{"formula": "Eu2O2S", "sg": "P-3m1, no. 164", "case": "neutral Cu interstitial, 30 atoms per supercell", "xc": "PBEsol", "density of electronic states g(E) within roughly 0.4 eV on either side of the Fermi level [states/eV per atom]": 1.995, "spin polarization P close to the Fermi level [%]": 99.63, "net spin magnetisation per cell [μB]": 73, "maximum local spin moment [μB]": 6.142}
{"formula": "ordered Mg0.5Cd0.25Zn0.25S", "sg": "Cm, no. 8", "xc": "PBEsol", "calculated direct band gap [eV]": 2.080}
{"formula": "Sc8CAs3S3", "sg": "R-3m, no. 166", "case": "P atom occupying an As lattice site, 1 of 6 replaced", "xc": "PBEsol", "substitution energy E_sub [eV]": -0.4}
{"formula": "IrCu3", "sg": "P63/mmc", "case": "neutral C interstitial, 24-atom cell", "xc": "HSE06", "density of electronic states g(E) within roughly 0.4 eV on either side of the Fermi level [states/eV per atom]": 0.389}
{"formula": "copper(III) fluoride", "sg": "Im-3, no. 204", "case": "Pt atom occupying a Cu lattice site, 1 of 8 replaced", "xc": "LDA", "density of electronic states g(E) within roughly 0.4 eV on either side of the Fermi level [states/eV per atom]": 0.560}
{"formula": "V2Pt3", "sg": "I4/mmm, no. 139", "case": "(110) slab, 3.8 Å thick film", "xc": "HSE06", "calculated E_gap [eV]": 0.0}
{"formula": "ordered AlAs0.25P0.75", "sg": "Pm-3m, no. 221", "xc": "r2SCAN", "heat of formation [eV atom⁻¹]": -0.3}
{"formula": "CaIrP", "case": "(100)-oriented film, ca. 8 Å thick, in the ordered crystal's own setting, outermost Ca sites occupied by La", "xc": "LDA", "calculated E_gap [eV]": 0.0}
{"formula": "Ti3Fe2Ga", "sg": "P4/mmm", "case": "(110) surface, 4.1 Å film", "xc": "r2SCAN", "vacuum work function [eV]": 4.2}
{"formula": "PuPt2Si2", "sg": "P4/nmm, no. 129", "case": "Ga atom occupying a Si lattice site (4-fold site), doped with 12.5% gallium", "xc": "PBEsol", "remark": "not the ground state", "density of electronic states g(E) within roughly 0.4 eV on either side of the Fermi level [states/eV per atom]": 1.774, "spin polarization P close to the Fermi level [%]": 70.53, "net spin magnetisation per cell [μB]": 21.34, "maximum local spin moment [μB]": 4.926}
{"formula": "chromium mononitride", "sg": "I4/mmm, no. 139", "case": "Sb atom occupying a Cr lattice site, 1 of 16 replaced", "xc": "r2SCAN", "density of electronic states g(E) within roughly 0.4 eV on either side of the Fermi level [states/eV per atom]": 0.194, "spin polarization P close to the Fermi level [%]": -10.65, "net spin magnetisation per cell [μB]": 2.449, "maximum local spin moment [μB]": 2.596}
{"formula": "molybdenum monoarsenide", "sg": "P-6m2, no. 187", "xc": "MS0", "density of electronic states g(E) within roughly 0.4 eV on either side of the Fermi level [states/eV per atom]": 0.412}